According to r²SCAN+rVV10 with HSE06 band edges, Fm-3m SrCl2(111) on R-3m GeSb2Te4(0001), fit 2 has a valence-band offset (film minus the substrate) of -3.44 eV and a conduction-band offset (film minus the substrate) of 2.98 eV.

According to r²SCAN+rVV10 with HSE06 band edges, orthorhombic BaSiO3 (001) with a cubic CdF2 (110) overlayer has a valence-band offset (film minus the substrate) of -2.23 eV and a conduction-band offset (film minus the substrate) of -3.46 eV.

According to r²SCAN with HSE06 band edges, the interface between Co2Si and ZnS (110) (remark: this method failed a lab check: a barrier's change between two contacts on one III–V crystal; this method failed a lab check: a barrier's change between two nitrides or other such compounds on Si or Ge) has an n-type SBH of 1.74 eV and a p-type SBH of 1.61 eV.

According to r²SCAN+rVV10, a film of cubic TbMg (110) on cubic ZrN (100) has a work of separation of 2.28 J/m², a shortest interfacial contact distance of 2.26 Å and a contact potential difference Φ(film) − Φ(substrate) of 1.47 eV.

At the r²SCAN+rVV10 level, a film of tetragonal Bi2O2Se (101) on cubic Si (111) shows a shortest interfacial contact distance of 1.66 Å.

At the r2SCAN meta-GGA level, hexagonal Hf2ZrAlC2 in P6_3/mmc shows a cell volume per atom of 15.5 Å³ per atom.

According to r²SCAN+rVV10 with HSE06 band edges, C2/c V2Se9(110) on Pmc21 AlInN2(100) [wurtzite (11-20)] has a valence-band offset (film minus the substrate) of 0.800 eV and a conduction-band offset (film minus the substrate) of -0.181 eV.

At the r²SCAN+rVV10 level, R-3m RbYS2(0001) on Pnma PbBi2S4(100) shows a work of separation of 0.676 J/m², a shortest interfacial contact distance of 2.64 Å and an interface dipole Δ of -3.61 eV.

According to HSE06 hybrid DFT, Na3LuF6 in R3 has a calculated E_gap of 8.63 eV.

According to r²SCAN+rVV10, a film of hexagonal ZnO (11-20) on tetragonal CuBSe2 (101) has a work of separation of 1.04 J/m², a shortest interfacial contact distance of 1.94 Å and an interface dipole Δ of 0.0230 eV.

At the r2SCAN meta-GGA level, zinc-blende MgS shows a modulus of rigidity (G) of 21.2 GPa and a modulus of elasticity of 56.9 GPa.

At the r²SCAN+rVV10 level, a film of tetragonal In (101) on trigonal AgScSe2 (10-10) (remark: this method failed a lab check: work of separation) shows a work of separation of 0.665 J/m².